Simulation summary

## trigonal SrFe8In4V2O24 (space group P-3m1)
r²SCAN+U results
volume per atom: 12 A^3/atom

## tetragonal Lu3FeCo2C3 (space group P-4m2)
DFT (r2SCAN) results
ρ: 9.38 g/cm³
atomisation energy per atom: 5.91 eV/atom
electronic DOS g(E_F): 0.377 per eV per atom